ordered KNa0.5Li0.5Te0.5Se0.5 (space group I2_12_12_1, #24) by PET-OMat-S (machine-learned potential) → polycrystalline transverse sound velocity 1.907 km/s, Debye temperature from elastic constants 202.0 K
La6AlInC2 (space group Fm-3m) by HSE06 hybrid DFT → polycrystalline transverse sound velocity 2.731 km/s, Debye temperature from elastic constants 293.0 K
Ta2SbAsO10 (space group P-4) by SevenNet-0 (machine-learned potential) → polycrystalline transverse sound velocity 2.759 km/s, Debye temperature from elastic constants 381.2 K
Ta2TiMo9 (space group Immm) by PET-OMat-S (machine-learned potential) → polycrystalline transverse sound velocity 2.822 km/s, Debye temperature from elastic constants 372.9 K
ordered CaMgSn0.5Ge0.5 (space group Imma, #74) by MACE-MPA-0 (machine-learned potential) → polycrystalline transverse sound velocity 2.782 km/s, Debye temperature from elastic constants 311.4 K
Mg2HfZr7Zn2 (space group I4mm) by PET-OMat-S (machine-learned potential) → polycrystalline transverse sound velocity 2.234 km/s, Debye temperature from elastic constants 266.0 K
Ag2CdSiS2Se2 (space group Fmm2, #42) by DFT (PBEsol) → polycrystalline transverse sound velocity 1.800 km/s, Debye temperature from elastic constants 212.1 K
La6N2O2SeS3 (space group Cm) by SevenNet-0 (machine-learned potential) → polycrystalline transverse sound velocity 2.375 km/s, Debye temperature from elastic constants 275.6 K
Nb2Mn3Si (space group R-3m, #166) by DFT (PBEsol) → polycrystalline transverse sound velocity 3.624 km/s, Debye temperature from elastic constants 513.0 K
TaTi3V2Cu2 (space group Pmm2) by SevenNet-0 (machine-learned potential) → polycrystalline transverse sound velocity 2.190 km/s, Debye temperature from elastic constants 299.0 K
CsTlSe (space group C2/m, #12) by DFT (PBEsol) → polycrystalline transverse sound velocity 0.797 km/s, Debye temperature from elastic constants 78.51 K
ordered Ba0.5Sr0.25Ca0.25Te (space group I4/mmm, #139) by PET-OMat-S+D3(BJ) (machine-learned potential) → polycrystalline transverse sound velocity 2.003 km/s, Debye temperature from elastic constants 195.9 K
ordered In0.2Ga0.8P0.6As0.4 (space group I-4m2, #119) by HSE06 hybrid DFT → polycrystalline transverse sound velocity 3.158 km/s, Debye temperature from elastic constants 370.3 K
ordered AgInTe0.5Se1.5 (space group C2, #5) by DFT (PBEsol) → polycrystalline transverse sound velocity 1.561 km/s, Debye temperature from elastic constants 171.3 K
Lu2B (space group Fm-3m) by DFT (PBEsol) → polycrystalline transverse sound velocity 1.840 km/s, Debye temperature from elastic constants 228.0 K
HfSc3Pd2Au6 (space group I4mm, #107) by PET-OMat-S (machine-learned potential) → polycrystalline transverse sound velocity 1.917 km/s, Debye temperature from elastic constants 243.1 K
SrGa2Se2Te2 (space group Cccm, #66) by HSE06 hybrid DFT → polycrystalline transverse sound velocity 1.781 km/s, Debye temperature from elastic constants 188.2 K
Nb2Co3NiSi4 (space group C222, #21) by SevenNet-0 (machine-learned potential) → polycrystalline transverse sound velocity 2.258 km/s, Debye temperature from elastic constants 324.3 K
CaCd2Al2Se6 (space group P1) by DFT (PBEsol) → polycrystalline transverse sound velocity 1.589 km/s, Debye temperature from elastic constants 174.8 K
BeCdSe2 (space group Pmc2_1, #26) by DFT (PBEsol) → polycrystalline transverse sound velocity 2.254 km/s, Debye temperature from elastic constants 268.5 K
HgZn2CdSSe3 (space group Cm) by SevenNet-0 (machine-learned potential) → polycrystalline transverse sound velocity 1.650 km/s, Debye temperature from elastic constants 186.9 K
Zn3Ga3SbAs2S3 (space group Cm, #8) by PET-OMat-S (machine-learned potential) → polycrystalline transverse sound velocity 2.700 km/s, Debye temperature from elastic constants 313.3 K
Y3GaO6 (space group R3, #146) by DFT (PBEsol) → polycrystalline transverse sound velocity 3.321 km/s, Debye temperature from elastic constants 471.7 K
Ba4SeSH4 (space group Cmmm, #65) by PET-OMat-S+D3(BJ) (machine-learned potential) → polycrystalline transverse sound velocity 1.807 km/s, Debye temperature from elastic constants 210.9 K
Mg4La5Y3 (space group I4/mmm, #139) by PET-OMat-S (machine-learned potential) → polycrystalline transverse sound velocity 1.970 km/s, Debye temperature from elastic constants 205.8 K
SnPtO4 (space group P2/m, #10) by r2SCAN meta-GGA → polycrystalline transverse sound velocity 3.184 km/s, Debye temperature from elastic constants 468.9 K
HfSn2GeO8 (space group Cmm2, #35) by DFT (PBEsol) → polycrystalline transverse sound velocity 3.687 km/s, Debye temperature from elastic constants 541.7 K
Cd2Mg3ZnSe6 (space group P1, #1) by r2SCAN meta-GGA → polycrystalline transverse sound velocity 2.038 km/s, Debye temperature from elastic constants 228.8 K
ordered Hg0.25Zn0.75Te0.25S0.75 (space group Cm, #8) by Stillinger-Weber (force field) → polycrystalline transverse sound velocity 2.305 km/s, Debye temperature from elastic constants 269.1 K
RbK2NaBr4 (space group P2/m) by DFT (PBEsol) → polycrystalline transverse sound velocity 1.635 km/s, Debye temperature from elastic constants 167.0 K
ordered Sn0.5Ge0.4Si0.1 (space group I-4, #82) by DFT-LDA → polycrystalline transverse sound velocity 2.616 km/s, Debye temperature from elastic constants 287.6 K
Ag2Al2S3O (space group Pc, #7) by MACE-MPA-0 (machine-learned potential) → polycrystalline transverse sound velocity 1.926 km/s, Debye temperature from elastic constants 234.1 K